First-principles data

compound; space group; system; theory; remark; result; expt.
EuAuSi (europium gold silicide); P6₃/mmc, hexagonal; -; DFT-r2SCAN; -; computed band gap 0.00 eV; -
DyPtAuIn intermetallic; P4/nmm, tetragonal; -; DFT-PBE; 4f moments left out; net magnetic moment 0.00 μB/atom; -
Mn₂TiTaO₆ (manganese titanium tantalum oxide); R3, rhombohedral; -; DFT-r2SCAN; -; "density 6.44 g/cm³; cohesive energy 6.26 eV/atom"; -
GeP2S; Pmn21; -; DFT-HSE06; -; computed band gap 1.26 eV; -
disilver trioxide; Fdd2, orthorhombic; spin polarization neglected; DFT-HSE06; -; computed band gap 1.95 eV; -
LiFe5O8; F-43m; -; DFT-r2SCAN; -; computed band gap 0.50 eV; Li0.5Fe2.5O4 (alloy, spinel): optical gap = 2.4 eV (absorption edge, (111) epitaxial film on Al2O3 (0001))
K₂Ge₂TeO₈; C2/m, monoclinic; -; r²SCAN+rVV10; -; volume 13.9 Å³/atom; -
Na₂(OH)₂·3H₂O; P2, monoclinic; -; r²SCAN+rVV10; -; "density 1.74 g/cm³; energy above competing phases 34 meV/atom; cohesive energy 3.57 eV/atom"; -
Lu₂InF₇ (lutetium indium fluoride); Cmmm, orthorhombic; -; DFT-HSE06; -; formation energy -3.72 eV/atom; -
BiCuO2; P4/nmm; -; DFT-HSE06; -; computed band gap 1.48 eV; -
YPt₅ intermetallic; P6₃mc, hexagonal; -; DFT-r2SCAN; the magnetic order is undecided; net magnetic moment 0.07 μB/atom; -
ZrTiB4; Immm; -; derived from the RPA on formation and cohesion (on PBEsol's orbitals); -; heat of formation per weight by the RPA 3.253 kJ/g; -
Sr₂Cu₂CoO₂S₂; I4/mmm, tetragonal; -; DFT-r2SCAN; -; computed band gap 0.72 eV; -
cesium monoantimonide; P2₁2₁2₁, orthorhombic; -; r²SCAN+rVV10; -; "density 4.57 g/cm³; energy above competing phases -36 meV/atom; cohesive energy 2.41 eV/atom"; density = 4.58 g/cm³ (X-ray)
Li₂Cu₃AlO₆ (lithium copper aluminum oxide); C2/m, monoclinic; -; DFT-r2SCAN; -; volume 9.1 Å³/atom; -
RbAuUNTe; P4/nmm, tetragonal; -; DFT-r2SCAN; the magnetic order is undecided; "largest atomic moment 1.42 μB; magnetisation 0.00 T; size of the spin polarisation at Fermi level 0.0 %"; -